{"formula": "one ruthenium adatom on a 1×1 commensurate platinum overlayer two atomic layers thick on Ir(111)", "xc": "r²SCAN+rVV10", "remark": "the added element's arrangement is assumed", "closest Pt separation at the energetically most favourable adsorption site [Å]": 2.50, "adatom z coordinate at its ground-state site, with the clean surface's topmost atom at z = 0 [Å]": 1.94, "Bader charge at the most stable site [e]": 0.57, "magnitude of the Hirshfeld atomic spin population N↑ − N↓ of the adatom at the minimum-energy site [μB]": 3.01, "hcp−fcc hollow-site energy difference [eV]": 0.051}